DFT results

Compound & System & Method & Remark & Cell length a [Å] & b-axis lattice parameter [Å] & Unit-cell parameter c [Å] \\
\hline
polar orthorhombic (Pca21) Hf0.5Zr0.5O2 with Sb on 18.8% of the cation sites and compensating vacancies on 4.69% of the O sites & stress-free, one quasi-random Hf13Zr13Sb6O61 cell & PBEsol & not checked against measurements & 5.316 & 5.080 & 5.116 \\